{"formula": "AuInTe2", "sg": "Pccm, no. 49", "case": "nanosheet, 2 layers", "xc": "r²SCAN+D3(BJ)", "calculated band-gap energy [eV]": 1.31}
{"formula": "BaGeAs2", "sg": "I-42d, no. 122", "case": "(110)-oriented surface, 15.8 Å film", "xc": "N12-SX", "calculated minimum direct energy gap [eV]": 1.554}
{"formula": "Ti2MoCr3", "sg": "P4/mmm", "xc": "MACE-MPA-0 (machine-learned potential)", "incompressibility [GPa]": 180}
{"formula": "TiMnGaC", "sg": "P63mc", "case": "neutral Mn interstitial, 32-atom cell", "xc": "hybrid DFT (HSE06)", "density of states within about 0.4 eV of the Fermi energy [states/eV per atom]": 0.377, "spin polarization near EF [%]": 18.52, "largest single-site spin moment (m_max) [μB]": 3.032}
{"formula": "WAlO4", "sg": "C2/m, no. 12", "case": "B-on-O substitution (site 2 of 3), 1 in 24", "xc": "DFT (r2SCAN)", "total spin moment per cell [μB]": 1, "largest single-site spin moment (m_max) [μB]": 0.294}
{"formula": "Ag6Cu", "sg": "R-3, no. 148", "case": "(11-20)-oriented surface, 11.2 Å film", "xc": "DFT (PBEsol)", "density of states within about 0.2 eV of the Fermi energy [states/eV per atom]": 0.306}
{"formula": "CsFeI3", "sg": "C2/m, no. 12", "xc": "SevenNet-l3i5 (machine-learned potential)", "Debye temperature from elastic wave velocities [K]": 79.17}
{"formula": "Mo2Ru3Co2", "sg": "P3m1, no. 156", "xc": "DFT (PBEsol)", "density of states within about 0.4 eV of the Fermi energy [states/eV per atom]": 1.057, "spin polarization near EF [%]": -7.10, "largest single-site spin moment (m_max) [μB]": 1.557}